Computed values

At the r²SCAN+rVV10 level, the reaction C-H* + RuO4 → C-(RuO4·H)* on a-SiO2 with a Si-CH3 coverage of 4.1 nm⁻² (supercell area of 1.45 nm²) (remark: this method missed its lab check on barriers; a lower, reacted state exists; may include the release of crowding strain; one patch of a glass that a learned potential made; the slab may have a lower form) shows an ETS − EIS, with the adsorbed state as initial state (IS) of 1.38 eV.
According to rev-vdW-DF2//r²SCAN+rVV10, the reaction Ge2H6(g) → Ge2H5* + H* (dissociative adsorption; Ge2H5 goes to the Ge atom and H to the Si atom) at the two atoms of one dimer (bare Si and bare Ge) on H-terminated Si(001)-(2×1) except at the reaction site (surface supercell of 2.36 nm²) (remark: r2SCAN+rVV10 missed its lab check on barriers) has a surface reaction barrier from the adsorbed reactant, E_act of 0.32 eV, an ETS − E(separated reactants) of -0.19 eV, an Ea,rev of 1.97 eV and a ΔE‡_overall, largest rise from any state to a subsequent one of 0.32 eV.
At the r²SCAN+rVV10 level, the reaction C2H2(g) → C2H2* (addition to dangling bonds; one C atom bonds to each site) at neighbouring atoms of two dimers in one row (bare Si and bare Si) on clean Si(001)-2×1 (2.36 nm² cell) (remark: this method missed its lab check on barriers; a barrierless path may exist; a higher saddle may lie on the way; a state with two lone dangling bonds may have a lower, spin-polarized form; other bonds change too; the saddle may be that of another motion) shows an E_act, measured from the start of the reaction coordinate of 0.67 eV, an ETS − E(separated reactants) of -0.59 eV and an Ea,rev of 2.38 eV.
According to ωB97M-V//r²SCAN+rVV10, the reaction N-H* + SiMe3(OMe) → N-SiMe3* + MeOH (first ligand exchange) on β-Si3N4(0001) with 6.0 NH2 and 6.0 NH per nm² (1.50 nm² cell) (remark: r2SCAN+rVV10 missed its lab check on barriers) has a surface reaction barrier from the adsorbed reactant, E_act of 1.47 eV, an ETS − E(separated reactants) of 0.96 eV, an energy barrier of the reverse surface reaction, from adsorbed products of 1.06 eV and an energetic span δE, max(Ej − Ei) with state j after state i, desorption included of 1.47 eV.
According to optB88-vdW//r²SCAN+rVV10, the reaction O-H* + Hf(NEtMe)4 → O-Hf(NEtMe)3* + HNEtMe (Hf(NEtMe)4 = tetrakis(ethylmethylamido)hafnium) at a full inhibitor layer of acetylacetone (enol) (bound by Hacac + OH* → C5H7O2* + H2O; 3.3 per nm²), less one molecule per cell, on amorphous HfO2 with 6.7 OH per 100 Å² of surface (supercell area of 1.19 nm²) (remark: not checked against measurements; crowded by its periodic images; one patch of a glass that a learned potential made) has an ETS − EIS, with the adsorbed state as initial state (IS) of 1.69 eV.
At the rev-vdW-DF2//r²SCAN+rVV10 level, the reaction C2H5* → H* + C2H4(g) (β-hydride elimination; the group's β H atom goes to a surface Ge atom that is two bonds from its site) at the two atoms of one dimer (Ge-C2H5 and Ge-H) on otherwise clean Ge(001)-2×1 (2.56 nm² cell) (remark: not checked against measurements) shows an activation energy Ea of 1.69 eV, an energy barrier of the reverse surface reaction, from adsorbed products of 0.44 eV and an energetic span δE, max(Ej − Ei) with state j after state i, desorption included of 1.76 eV.
According to optB88-vdW//r²SCAN+rVV10, the reaction Mo(cht)(CO)3 → C10H7MoO3* + H* (by C-H scission, on the surface's metal atoms; Mo(cht)(CO)3 = tricarbonyl(cycloheptatriene)molybdenum) at a full inhibitor layer of butanethiol (bound by BuSH → C4H9S* + ½ H2; 5.6 per nm²) on bare TiN(100) slab (supercell area of 1.78 nm²) (remark: not checked against measurements; from a constrained structure, not a true saddle; its electronic state is in doubt; other bonds change too; the inhibitors move aside, over an unknown barrier; the reference layer relaxed to a lower form) has an ETS − EIS, with the adsorbed state as initial state (IS) of 7.19 eV.